{"formula": "Ni5Al", "sg": "P4/mmm, tetragonal", "xc": "HSE", "remark": "doubtful: the cell isn't fully relaxed", "net magnetization [μB per atom]": 0.51}
{"formula": "W2VCr2N5", "sg": "R3m, rhombohedral", "xc": "r²SCAN", "remark": "doubtful", "net magnetization [μB per atom]": 0.37}
{"formula": "Fe5Sn7", "sg": "I4mm", "xc": "GGA-PBEsol", "net magnetization [μB per atom]": 0.56}
{"formula": "ZrCo4Cu", "sg": "F-43m", "case": "spins tetrahedral", "xc": "r²SCAN", "net magnetization [μB per atom]": 0.00}